Computed values

Q: What does r2SCAN+rVV10 give for a bilayer of BiTeCl (Te-Bi-Cl from the bottom) with its upper layer shifted 1/6 of the cell's long diagonal from AbC CaB stacking (AbC AbC at 1/3, with sites lettered bottom first and anions capitalized) (remark: not checked against measurements)?
A: The ΔE relative to AbC AbC stacking is 58.23 meV per unit cell, the interlayer spacing d (between the facing atomic planes) is 3.560 Å and the electrostatic potential step Δφ across the slab (vacuum above minus below) is -1951.8 mV.

Task: estimate the LAK ΔSCF on r2SCAN geometries result for an N atom (bonded to 5 Ti at 2.01 to 2.17 Å and 1 La at 2.37 Å; bonded to the added La; 1.2 Å into the electrode from the electrode's outer plane that the polarization points towards) at La on Ti's site (0.3 Å outside the electrode's outer plane that the polarization points towards) in a stack of TiN(111)/orthorhombic Hf0.5Zr0.5O2/TiN(111) stack with 5.6 additional O atoms per nm² (remark: atoms' shifts narrowly missed their lab check; one small model of the interface; the oxide has a head-to-head domain wall).
Answer: N 1s core-electron binding energy (CEBE) from the Fermi level, with one-line calibration to experiment 396.92 eV and N 1s BE shift vs. the mean BE inside the defect-free electrode 0.02 eV

Task: estimate the rev-vdW-DF2 result for solid Mg(C5Me5)(C2H12B2N)(thf) (C2H12B2N has SMILES [BH3-][N+]([BH3-])(C)C) (molecular crystal, space group P21/c, 4 formula units per primitive cell) (remark: this method missed its lab check on differences between like compounds; this functional's sublimation energies depend on the pseudopotentials).
Answer: magnitude of the static lattice energy (vibrations neglected) 136.7 kJ/mol, molar enthalpy of sublimation at T = 298 K 132.0 kJ/mol, negative of the intermolecular contribution to the lattice energy (−U_inter) 145.9 kJ/mol and energy change upon gas-phase geometry optimization of a molecule extracted from the crystal -9.3 kJ/mol

Task: estimate the RPBE-D3//r2SCAN+rVV10 result for SiMe4 adsorbed on bare In0.5Ga0.5As(110) (adsorbed without dissociation, 0.69/nm²) (remark: the same calculation in r2SCAN+rVV10 missed its lab check; the alloy is an ordered stand-in).
Answer: adsorption energy E_ads (negative = exothermic) -0.41 eV

Task: estimate the ωB97M-V/C-PCM//B3LYP-D4 result for F⁻-induced Ta–N scission under aqueous conditions in the TaO(OH)2-NHTaO(OH)2 cluster model of an oxidized tantalum nitride surface (3 additional explicit H₂O, etchant at 1 mol L⁻¹, path starting with binding of the new group at the metal center) (remark: this method missed its lab check; the metal has fewer neighbors than in many solids, so may react far more easily than its film; the metal may hold too few waters; ωB97M-V's barriers on metals are below measured ones; forms with a further bridge, which can be much lower, were left out).
Answer: free energy of activation ΔG_act (25 °C, max. rise from reactants or any prior minimum) 42.8 kJ/mol and log10 of the per-bond transition state theory rate in s⁻¹ at 25 °C in 1 M etchant 5.3

Q: What does r2SCAN+rVV10 give for B3 (zinc blende) Al0.75Sc0.25N substitutionally doped with 8.33 cation% Ti and 8.33 anion% C (relaxed lattice parameters and positions (zero stress), one Al32Sc12Ti4C4N44 SQS, no configurational averaging)?
A: The effective coordination number around N is 3.9, the average bond length l_av of N is 1.945 Å, the effective coordination number around C is 3.9 and the average bond length l_av of C is 1.986 Å.

Q: What does transition-state theory with Eckart tunneling on CCSD(T)//ωB97X-D3(BJ) give for the protonolysis channel of the gas-phase HfCl4 + (CH3)2NNH2 reaction leading to Hf(CH3N(CH3)NH)Cl3 + HCl (remark: the same calculation in ωB97M-V missed its lab check on rates; its basis overbinds saddles with such heavy atoms, so the barrier is probably too low)?
A: The log10 k at 100 °C (high-pressure limit, k in cm³ molecule⁻¹ s⁻¹) is -15.6, the log10 k at 200 °C (high-pressure limit, k in cm³ molecule⁻¹ s⁻¹) is -15.4, the log10 k at 300 °C (high-pressure limit, k in cm³ molecule⁻¹ s⁻¹) is -15.3 and the log10 k at 400 °C (high-pressure limit, k in cm³ molecule⁻¹ s⁻¹) is -15.1.

Task: estimate the HSE06 result for La on the Hf site (LaHf) in ferroelectric orthorhombic hafnium dioxide (charge +1, spin 1, about C1 symmetry, nucleus: O with 3 Hf at 2.13 to 2.24 Å and 1 O at 2.29 Å, with the most spin) (remark: a lower, rearranged state exists; the defect's images may have set the spin's place; the electron may be partly the host's own).
Answer: local p-channel spin population (PAW-sphere projection) 0.490 electrons

Q: What does r2SCAN ΔSCF on HSE06 geometries give for a Si atom (bonded to 4 O at 1.60 to 1.65 Å; 3.4 Å from the defect's centre; 2.3 Å into the amorphous SiO2 from the interface) at interstitial H (charge +1; 2.0 Å into the amorphous SiO2 from the interface) in a stack of amorphous SiO2 with an amorphous Hf0.5Zr0.5O2 overlayer (remark: atoms' shifts narrowly missed their lab check; one small model of the interface; the frozen core made Si's shifts 12% too large in test molecules; not converged with the cell's size)?
A: The E_B − ⟨E_B⟩ for Si 2p (average taken inside the amorphous SiO2 without the defect) is 0.14 eV.

Task: estimate the r2SCAN+SOC result for Ni2AuSn4 in R-3m (remark: not checked against measurements).
Answer: total Fermi surface area, summed over both spins 23.2 Å⁻², average Fermi velocity 8.76 ×10⁵ m/s and electronic density of states at the Fermi energy, N(E_F) 0.361 states/(eV atom)

Q: What does RPBE//rev-vdW-DF2 give for Co(CH2CHCH2)(CO)3* → Co(CO)3* + CH2CHCH2* on Co/Si-terminated CoSi(100) with 14.1 Si/nm² preadsorbed (simulation cell of 1.56 nm² in the surface plane) (remark: the barrier may be far too high, as the path may not begin at the reactant's lowest pose; the surface itself rearranges; DFT didn't follow the whole path; it binds differently on the clean surface)?
A: The change in apparent activation energy relative to the clean surface, both measured from the gas phase is 0.29 eV.

Task: estimate the r2SCAN+rVV10 result for perovskite (SrZrO3)_8 containing 1 Zr-site Nb and 1 O-site N (lowest-energy config. found, stress σ = 0, s.g. P1) (remark: not checked against measurements).
Answer: O contribution to the valence band maximum 0.45, N contribution to the valence band maximum 0.39, Nb contribution to the valence band maximum 0.11, relative contribution of Nb orbitals to the CB edge 0.51, relative contribution of Zr orbitals to the CB edge 0.36 and relative contribution of O orbitals to the CB edge 0.08